Computed values

Calculations on interstitial B at the Σ3 (111)[1-10] symmetric tilt grain boundary in bcc Mo (one B atom per 0.17 nm² of boundary, pulled along its normal at 0 K with the lateral lattice held, 30-site bicrystal 4.5 Å across at its narrowest with boundaries 14 Å apart, strain counted from the clean bicrystal's length, tension positive) with PBEsol yield a normal stress at 0% strain of -9.7 GPa, a normal stress at 3% strain of 3.1 GPa, a normal stress at 6% strain of 13.0 GPa, a normal stress at 9% strain of 21.8 GPa, a normal stress at 12% strain of 28.0 GPa and a normal stress at 15% strain of 31.9 GPa.
With a mean-field microkinetic model on optB88-vdW//rev-vdW-DF2 (worse than guessing on published processes), we obtain for thermal ALD of Al3Ti on Al-terminated Al3Ti(110) using TiCl4, AlI3 and H2 in sequence (doses: 10 Pa for 2 s then 100 Pa for 10 s then 100 Pa for 10 s, with 5 s purges) (remark: this model missed its lab check; no growth of Al3Ti; that may be false, as this functional puts deposition too far uphill) a net number of Al atoms deposited per unit area per cycle at 200 °C of -0.0058 atoms/nm² and a net number of Ti atoms deposited per unit area per cycle at 200 °C of 0.00 atoms/nm².
With LDA, we obtain for Hf0.25Zr0.75O2:Ge (Pca2₁, Ge on 6.25% of cation sites) (stress-free, Zr23Hf7Ge2O64 SQS supercell, one configuration) (remark: not checked against measurements) a direction-averaged optical permittivity of 5.37.
Calculations on a Zn atom (bonded to 4 O; to 5 O without the defect; 3.92 Å from the defect) at an O vacancy holding one H (charge -1; as H on metal; the missing O was bonded to 1 In, 1 Ga and 2 Zn; nearest metals Ga at 1.9 Å, In at 2.2 Å, Zn at 2.2 Å, Zn at 2.7 Å and Zn at 3.6 Å) in amorphous InGaZnO4 quenched at 270 K/ps with r²SCAN (remark: not checked against measurements; a learned potential made the glass; it may ionize in a larger cell; metals trap two of the electrons, and in HSE06 such forms are almost never as stable as charge +1; without the cell's charged background, about 0.2 eV higher per unit of positive charge; with the core hole its sign may differ) yield an initial-state ΔBE(Zn 1s) vs. the Zn mean in the defect-free film of 0.31 eV and an initial-state Zn 1s core-level binding energy shift relative to the same atom in the defect-free structure of 0.04 eV.